With rev-vdW-DF2, we obtain for the CCCC adsorbate on Rh(111) a shortest bond from adsorbate C to surface Rh of 2.01 Å and a longest C-C bond length within the adsorbate of 1.37 Å.